Compound & Space group & Case & Theory & Result & experiment \\
\hline
ZrIr2Ga & I4/mmm & on the lattice of TiIr2Ga & PET-OMat-S (machine-learned potential) & frequency of the lowest Γ-point optical mode (negative values denote imaginary frequencies) 143.8 1/cm & - \\
rhombohedral barium gallium hydride (BaGa2H6) & R3m & - & r²SCAN+rVV10 & V/N 15.9 Å³ per atom & - \\
hexagonal Hf2GeN & P6_3/mmc & - & HSE06 & D(E) averaged from about 0.2 eV below to about 0.2 eV above EF 0.295 states/eV per atom; isotropic shear modulus μ (Hill approximation) 94.83 GPa; Young's modulus (Voigt–Reuss–Hill average) 242.4 GPa; elastic stiffness c11 268.3 GPa; elastic stiffness c12 120.1 GPa; elastic stiffness c13 140.4 GPa & - \\
V2Ru & P-3m1 & - & r2SCAN & E_form -0.37 eV atom⁻¹ & - \\
TiAgAl2 & P-6m2 & - & LDA & elastic stiffness c13 79.54 GPa; elastic stiffness c33 246.6 GPa; elastic stiffness c44 73.45 GPa; ν (Hill average) 0.273; isotropic aggregate VP 6.165 km/s; polycrystalline transverse sound velocity 3.446 km/s & - \\
La2Mn2O3S2 & I4/mmm & - & r2SCAN & net magnetization 0.00 μB/atom & - \\
trigonal SnGeSi4 & P3m1 & 1 GPa & PET-OMat-S (machine-learned potential) & direction-averaged lattice contribution to the thermal conductivity at room temperature 37.47 W/mK; κL (⊥ c, 300 K) 43.74 W/mK; c-axis lattice thermal conductivity at room temperature 24.93 W/mK; isotopically pure lattice thermal conductivity κ_pure at room temperature, averaged over x, y and z 42.84 W/mK & - \\
monoclinic cesium sodium lithium fluoride (Cs2Na3LiF6) & C2 & - & PBEsol & incompressibility 36 GPa & - \\
rhombohedral rhodium fluoride (RhF3) & R-3c & - & LDA & E_form -1.68 eV atom⁻¹ & formation enthalpy = -143.6 kcal/mol (298 K) \\
rhombohedral potassium indium thallium iodide (K2InTlI6) & R3 & - & MVS & harmonic average of the effective mass of holes over crystal directions 1.175 m_0 & - \\
ScGe2SbSe5 & P3m1 & - & rVV10 & V/N 26.0 Å³ per atom & - \\
TaNbN2 & Amm2 & - & r2SCAN & ρ_calc 11.79 g/cm³; average distance from each atom to its closest neighbor 2.198 angstrom; a 5.602 angstrom; unit-cell parameter b 8.878 angstrom; c 5.128 angstrom; mean interatomic distance between niobium and its 6 nearest neighbouring atoms 2.220 angstrom & - \\